First-principles data

Sc3Al2N5 (space group C2/m) (-4.5% biaxial strain in the (100) plane, other dimensions held) was studied in DFT-PBEsol, where its mean distance to the nearest neighbour equals 2.053 Å, its shortest distance from Al to its first shell of neighbours equals 2.007 Å and its longest distance from Al to its first shell of neighbours equals 2.099 Å.